r²SCAN+rVV10 predicts that orthorhombic niobium tungsten sulfide NbW3S8 (space group Pmm2) has a width of hyperbolic range of 0.16 eV and a mean interband ε2 from 800 to 2500 nm of 2.5. r²SCAN+rVV10 predicts that monoclinic SrSbAs (space group P21/m) has a width of hyperbolic range of 0.00 eV and a mean interband ε2 from 800 to 2500 nm of 24. r2SCAN predicts that orthorhombic MgNiSn intermetallic (space group Pnma) has a width of hyperbolic range of 0.00 eV and a mean interband ε2 from 800 to 2500 nm of 34. r2SCAN gives orthorhombic Y6MgRu5 intermetallic (space group Immm) a width of hyperbolic range of 0.00 eV and a mean interband ε2 from 800 to 2500 nm of 37.